Crystal & Symmetry & System & Theory & Remark & Result \\
\hline
amorphous Ga-Zn mixed oxide with a molar Ga-to-Zn ratio of 1:1 & - & Ga atom (bonded to 4 O; 3.82 Å from the defect) at an O vacancy holding one H (charge +1; as H on metal; the missing O was bonded to 3 Ga; nearest metals Ga at 1.9 Å, Ga at 2.4 Å, Ga at 2.8 Å, Zn at 2.9 Å and Zn at 3.4 Å) & r2SCAN meta-GGA & not checked against measurements; a learned potential made the glass; without the cell's charged background, about 0.2 eV higher per unit of positive charge; with the core hole its sign may differ & initial-state Ga 1s binding-energy shift (relative to its element's mean in the defect-free film) 0.27 eV; initial-state Ga 1s binding-energy shift (relative to the same atom without the defect) 0.11 eV \\
BP & F-43m & N on P's site at the P core of the 30° Shockley partial, Burgers vector 1/6⟨112⟩, line along ⟨110⟩, glide plane (111), core structure: glide set, with its core atoms paired along the line, one defect per 12.8 Å of line & r2SCAN meta-GGA & - & distance from N to its nearest atom (at the core, charge -1) 1.54 Å; Löwdin charge of N (at the core, charge -1) -0.40 e; Hirshfeld moment of N (at the core, charge -1) 0.07 μB; distance of its best site from the core's centre (charge -1) 0.9 Å; excess Voronoi volume of its best site in the clean core (charge -1) 10.0 % \\